Simulation summary

SnSi₂CGe₂ (112̄0) surface [P3m1], 7.6-Å-thick slab | HSEsol | VBM depth below vacuum 5.01 eV
zincblende ZnO (110) surface, 9.7-Å-thick slab | r2SCAN | VBM depth below vacuum 6.20 eV [measured: ZnO (P63mc): ionisation energy = 8 eV (approximate)]